| Formula | System | Method | Remark | Result |
|---|---|---|---|---|
| clean TiN(100) surface | bis(ethylcyclopentadienyl)ruthenium adsorbed on a full inhibitor layer of imidazole (bound by imidazole → C3H3N2* + ½ H2; 3.9 per nm²), less one molecule per cell,, 1.78 nm² cell, gas at 10 Pa | transition-state theory on optB88-vdW//r2SCAN+rVV10 | not checked against measurements; the inhibitors move aside, over an unknown barrier; with estimated vibrations | log10 of the equilibrium fractional coverage by the intact molecule, ignoring reactions (250 °C) 0.0 |
| Si(110), with one H on each top Si atom | reaction RuCp2 → Ru(C5H5)* + C5H5* (opening one of the surface's Si-Si bonds; RuCp2 = bis(cyclopentadienyl)ruthenium), 1.25 nm² cell | r2SCAN+rVV10 | this method missed its lab check on barriers; from a constrained structure, not a true saddle | activation barrier (from the adsorbed state) 3.36 eV; transition-state energy (relative to the separated reactants) 2.94 eV |
| wurtzite CoO(0001) with 5.7 bridging OH per nm² (a model of cobalt's native oxide), carrying the product of Mo(CO)6 → Mo(CO)5* + CO | reaction Mo(CO)5* + H2 → Mo(CO)5(H2) (which leaves the surface), 1.40 nm² cell, gas at 10 Pa | transition-state theory on rev-vdW-DF2//r2SCAN+rVV10 | not checked against measurements; this method nearly closes the oxide's gap | Arrhenius activation energy of the reaction from the adsorbed state (250 °C) 0.75 eV; log10 of the rate constant of the reaction from the adsorbed state in s⁻¹ (250 °C) 4.4; log10 of the reverse rate constant in s⁻¹ (250 °C) 9.8; log10 of the reaction probability per collision (250 °C) -8.8 |
| clean a-Al2O3 surface | reaction [C6H6N]* + Ru(tmm)(CO)3 → [C6H6N]Ru(tmm)(CO)2* + CO (Ru(tmm)(CO)3 = tricarbonyl(trimethylenemethane)ruthenium) at a full inhibitor layer of aniline (bound by aniline → C6H6N* + H*; 2.7 per nm²), 1.11 nm² cell | ωB97M-V//r2SCAN+rVV10 | not checked against measurements; an unconfirmed saddle; one patch of a glass that a learned potential made | transition-state energy (relative to the separated reactants) 1.05 eV; activation barrier (from the adsorbed state) 2.16 eV |
| clean tungsten (110) surface | H2 adsorbed on a full inhibitor layer of N,N-dimethylaniline (bound by PhNMe2 → C8H10N* + ½ H2; 2.0 per nm²), 1.48 nm² cell | RPBE//r2SCAN+rVV10 | r2SCAN+rVV10 missed its lab check on layers' densities and losses | molecular adsorption energy (negative if bound) 0.06 eV |
| clean ruthenium (0001) surface | triethylaluminium adsorbed on a full inhibitor layer of butanethiol (bound by BuSH → C4H9S* + ½ H2; 5.7 per nm²), 1.57 nm² cell | transition-state theory on r2SCAN+rVV10 | not checked against measurements; with estimated vibrations | log10 of the rate constant of molecular desorption in s⁻¹ (150 °C) 12.3 |
| bare Cu(111) | reaction [C6H6N]* + TiI4 → I* + [C6H6N]TiI3 at a full inhibitor layer of aniline (bound by aniline → C6H6N* + ½ H2; 5.4 per nm²), less one molecule per cell,, 1.48 nm² cell, gas at 10 Pa | transition-state theory on optB88-vdW//r2SCAN+rVV10 | not checked against measurements; a lower path may exist; from a constrained structure, not a true saddle; the final products' energy is unknown; with estimated vibrations | log10 of the net rate per site in s⁻¹, ignoring competing reactions (250 °C) -20.0; log10 of the net rate per site in s⁻¹, ignoring competing reactions (400 °C) -15.7; log10 of the net rate per site in s⁻¹, ignoring competing reactions (550 °C) -12.9 |
| clean molybdenum (110) surface | MoCl5 adsorbed on a full inhibitor layer of benzoic acid (bound by PhCOOH → C7H5O2* + ½ H2; 2.0 per nm²), less one molecule per cell,, 1.54 nm² cell | rev-vdW-DF2//r2SCAN+rVV10 | not checked against measurements; the adsorbed precursor has a lower state, perhaps behind a barrier | molecular adsorption energy (negative if bound) -6.20 eV |